aluminum nitride, defect pair of a missing N atom and Ca replacing Al (V_N–Ca_Al), total magnetic moment 1 μB for q = +1 and 0 μB for q = 0 by HISS (remark: such values missed their lab check) => relaxation energy (charge +1, from the geometry of charge 0) 1.29 eV, Huang Rhys factor (charge +1, from the geometry of charge 0) 40, effective phonon energy (charge +1, along the +1/0 configuration coordinate) 28 meV, relaxation energy (charge 0, from the geometry of charge +1) 1.39 eV, Huang Rhys factor (charge 0, from the geometry of charge +1) 35, effective phonon energy (charge 0, along the +1/0 configuration coordinate) 35 meV
monoclinic hafnium oxide (P21/c), defect pair of Ti replacing Hf and N replacing O (Ti_Hf–N_O), S = 1/2 center of charge 0 and roughly C1 symmetry, on the O site coordinated by 3 Hf at 2.08 Å on average by PBEsol on HSE06 geometries (remark: this charge is never the stable one) => net spin on all the Hf atoms 0.01 electrons, net spin on all the N atoms 0.75 electrons, net spin on all the O atoms 0.27 electrons, net spin on all the Ti atoms -0.02 electrons
copper (Fm-3m), Sb solute atom at the (111) surface, unreconstructed stepped (332) surface, 11.7 Å wide terraces, close-packed B steps with triangular microfacets, decorated with one Sb adatom every 7.6 Å along the edge by GGA-PBEsol (remark: converged only to about 0.04 eV) => change in the work function from the clean surface's 0.04 eV
dangling bond of As3≡Ga• type near the GaAs(110)/HfO2 interface, 1.0 Å into the GaAs from interface 2, the lower (110) face of GaAs against HfO2, total charge 0, reaction: Ga• + H2O → Ga-OH + H by r2SCAN+rVV10 (remark: one path at one site in one model; the released atom ends up bonded, not free; the reactants have a lower arrangement; not checked against measurements) => forward barrier 0.41 eV, reaction energy (final less initial state) -0.44 eV
monoclinic zirconia (P21/c), Ir replacing Zr (Ir_Zr), total magnetic moment 3 μB for q = +2 and 2 μB for q = +1 by DD-r2SCAN (remark: the spin is unsure) => mass-weighted displacement ΔQ between the charge states (+2/+1) 1.67 amu^½ Å, largest displacement of an atom between the charge states (+2/+1) 0.16 Å
short-circuited Pt(111)/wurtzite Al0.67Sc0.33N(0001)/Pt(111) capacitor, 8 cation planes thick, ordered alloy with zigzag chains of the rarer cation, fcc Pt strained to fit the film, abrupt single-domain model, with Al in place of the metal of the electrode's first plane at its top interface by TASK on r2SCAN+rVV10 geometries (remark: not checked against measurements; an electrode reconstructed) => difference between the polarities in the two interfaces' mean electron barrier (polarized up minus down) -0.67 eV
hexagonal lanthanum oxide (P-3m1), Zn replacing La (Zn_La), charge 0, spin 1/2, about Cs symmetry, nucleus: La with 7 O at 2.34 to 2.80 Å, 2.8 Å from the atom with the most spin, mean of 2 alike by HSE06 hybrid DFT (remark: a lower, rearranged state exists; the isotropic part lacks core polarization) => principal ¹³⁹La hyperfine value (smallest in size) -9.17 MHz, principal ¹³⁹La hyperfine value (middle in size) -10.4 MHz, principal ¹³⁹La hyperfine value (largest in size) -12.9 MHz
amorphous oxide with a metal composition of In:Ga:Zn = 1:2:1, Ga atom (bonded to 4 O; 3.74 Å from the defect) at interstitial H (charge -1; as H on metal; nearest metals Ga at 1.5 Å, Zn at 2.3 Å, Ga at 3.1 Å, Ga at 3.2 Å and Ga at 3.2 Å) by r2SCAN meta-GGA (remark: such values missed their lab check; a learned potential made the glass; usually not the lowest form at this charge) => quadrupole coupling C_Q of ⁷¹Ga -21.6 MHz, field-gradient asymmetry η 0.78
θ-alumina (C2/m), defect pair of a missing Al atom and N replacing O (V_Al–N_O), charge -2, spin 1, on the Al site with 4 O at a mean 1.77 Å and the O site with 3 Al at a mean 1.83 Å, about Cs symmetry, nucleus: Al with 6 O at 1.84 to 1.96 Å, part of the defect, 3.53 Å from the atom with the most spin by HSE06 hybrid DFT (remark: the isotropic part lacks core polarization) => principal ²⁷Al hyperfine value (smallest in size) -0.61 MHz, principal ²⁷Al hyperfine value (middle in size) -0.62 MHz, principal ²⁷Al hyperfine value (largest in size) 0.73 MHz
vapor-phase ligand metathesis of MoF5 with SiCl4 giving MoClF4 and SiCl3F by ωB97X-D3(BJ) => reaction entropy at 298 K and 1 bar 4.5 J/(mol K), zero-point contribution to the reaction enthalpy 2.2 kJ/mol
Ir(100) surface carrying 0.9 adsorbed iodine atoms per nm², with no termination before adsorption, simulation cell with a 1.18 nm² cross-section parallel to the surface by r2SCAN+rVV10 (remark: from a provisional projection) => mean ICOHP of the intact back bonds to Ir before the modification (surface Ir bonded to 1 I of the added atoms) -1.62 eV, mean ICOHP of the intact back bonds to Ir after the modification (surface Ir bonded to 1 I of the added atoms) -1.52 eV
amorphous In-Zn oxide (In:Zn = 1:5), O atom (bonded to 4 Zn; 2.87 Å from the defect) at an O vacancy holding one H (charge +1; as H on metal; the missing O was bonded to 2 In and 2 Zn; nearest metals Zn at 2.0 Å, Zn at 2.0 Å, In at 2.2 Å, In at 2.9 Å and Zn at 3.2 Å) by LAK on r2SCAN geometries (remark: such values missed their lab check; a learned potential made the glass) => quadrupole coupling C_Q of ¹⁷O -1.88 MHz
MFM capacitor at 0 V (ferroelectric: Pca21 Hf0.5Zr0.5O2 (001), both electrodes: Si-terminated CoSi2 (001)), 8 cation planes thick, ordered alloy, fluorite-type CoSi2 strained to fit the film, abrupt single-domain model, polarization counted from cubic fluorite, with 1/2 N added for each outermost cation at its top interface, polarized toward the top interface by PBEsol on r2SCAN+rVV10 geometries (remark: not checked against measurements; the electrode is strained by up to 5.1%; includes any change in the interface's reconstruction) => energy change from the stoichiometric interface (relative to N2 at 0 K, uncorrected) -0.70 eV per N added
the reaction CH2* → CH* + H* on Si-terminated HfSi(210) (axes b < c < a) by rev-vdW-DF2 (remark: this method missed its lab check) => activation barrier from the adsorbed reactant 0.97 eV
Si3H8* → SiH3SiH2SiH2* + H* step on Si-terminated Mo3Si(110) at a PF3 precoverage of 3.7 nm⁻², 1.35 nm² of surface per periodic cell by harmonic transition-state theory on rev-vdW-DF2 (remark: this method missed its lab check on clean surfaces' barriers; the layer rearranges into a higher form than its reference, and a lower one may exist) => log10 of the forward rate constant in s⁻¹ (200 °C) 12.3, log10 of the forward rate constant in s⁻¹ (300 °C) 12.5, log10 of the forward rate constant in s⁻¹ (400 °C) 12.6, log10 of the backward rate constant in s⁻¹ (300 °C, per site at unit coverages) 9.2, log10 of the reaction probability per collision from the gas (300 °C, if the layer doesn't block it) 0.0
amorphous In-Ga-Zn oxide (In:Ga:Zn = 1:4:1), O atom (bonded to 2 Ga and 1 Zn; 3.00 Å from the defect) (the higher in coupling of 2 such) at an O vacancy holding one H (charge +1; as H on metal; the missing O was bonded to 1 In, 2 Ga and 1 Zn; nearest metals Ga at 1.8 Å, In at 2.3 Å, Ga at 2.8 Å, Zn at 2.9 Å and Zn at 3.2 Å) by HSE06 on r2SCAN geometries (remark: such values missed their lab check; a learned potential made the glass) => quadrupole coupling C_Q of ¹⁷O 5.89 MHz